Simulation summary

* oxygen vacancy after H addition in the near-interface region of Al2O3 (amorphous) on In2O3(001) (bixbyite), 4.7 Å inside the bixbyite In2O3 layer, measured from interface 1: r²SCAN (remark: one site in one model; not checked against measurements) binding energy (positive if bound) relative to interstitial H 7.3 Å into the bixbyite In2O3 (Fermi level at the CBM of bixbyite In2O3) 0.24 eV